r2SCAN meta-GGA gives zinc at a Σ5 coincidence-site-lattice symmetric tilt boundary in fcc Rh, (210) plane and [001] tilt axis (substituting for Rh, 3.1 solute atoms per nm²) a shortest Zn-Rh distance of 2.38 Å, a Bader charge of the Zn solute of 0.45 e and an expansion normal to the boundary, relative to the clean one of -0.05 Å.